Simulation summary

NbTi2Si2 in P4/mbm, #127 (+3% [110] uniaxial strain) was studied in PBEsol, where its volume equals 15.2 Å³/atom.